First-principles data

At the DFT (r2SCAN) level, AlIn2N2P [Imm2, no. 44] (remark: doubtful) shows a harmonic average of the effective mass of holes over crystal directions of 0.159 m₀.
Measurements on unstrained TlMnF3 (cubic perovskite, Pm-3m) find an ordered moment of 4.9 μB (for Mn, 4.2 K, neutron diffraction). According to LDA+U, perovskite thallium manganese fluoride (ε_[001] = +2%, uniaxial) has a harmonic average of the effective mass of holes over crystal directions of 3.166 m₀ and a largest on-site spin moment of 4.515 μ_B.
At the DFT (r2SCAN) level, Mg2Pb5S5Se2 [Cm, no. 8] (-3% strain along the [010] axis, no transverse cell relaxation) shows a harmonic average of the effective mass of holes over crystal directions of 0.290 m₀, an E_strained − E_unstrained of 7.031 meV per atom and a longitudinal stress in uniaxial tension (+) or compression (−) of -3.037 GPa.
At the DFT (LDA) level, CaTe (calcium telluride) [R-3m, no. 166] shows a harmonic average of the effective mass of holes over crystal directions of 0.597 m₀.
At the MS-PBEl level, Tl3SbF6 [R3, no. 146] shows a harmonic average of the effective mass of holes over crystal directions of 1.744 m₀.
According to r2SCAN+SOC, LaTaO4 [Pbca] has a harmonic average of the effective mass of holes over crystal directions of 1.519 m₀.
At the DFT (r2SCAN) level, Cd2Be2SeTe3 [P3m1] shows a harmonic average of the effective mass of holes over crystal directions of 0.337 m₀, a Hill shear modulus of 18.45 GPa, a VRH Young's modulus of 49.06 GPa, an elastic stiffness c11 of 64.41 GPa and an elastic stiffness c12 of 37.45 GPa.
According to DFT-PBEsol, In3Al2B3P8 [P222] has a harmonic average of the effective mass of holes over crystal directions of 0.241 m₀.